First-principles data

With HSE, we obtain for a neutral silicon vacancy defect (v_{Si}) in LaCo2SiP (I4mm) (pure-element reservoirs, 25-atom supercell) (remark: doubtful: it includes the strain energy of another functional's geometry) a defect formation energy of 2.53 eV.
Calculations on a neutral gallium antisite on the indium site (Ga_{In}) (site 1 of 2) in In2Ga5Sb7 (P1) (pure-element reservoirs, 28-atom supercell) with PET-OMat-S (machine-learned potential) yield a defect formation energy of -0.08 eV.
With HSE, we obtain for a neutral oxygen vacancy defect (v_{O}) in Fe3H4O2F8 (C2/m) (pure-element reservoirs, 34-atom supercell) (remark: not the ground state; doubtful: it includes the strain energy of another functional's geometry) a defect formation energy of 3.39 eV.
With LDA, we obtain for a neutral As vacancy in BaCuAsS4 (I-4) (28-atom cell, from the pure elements) (remark: doubtful: it includes the strain energy of another functional's geometry) a defect formation energy of 2.91 eV.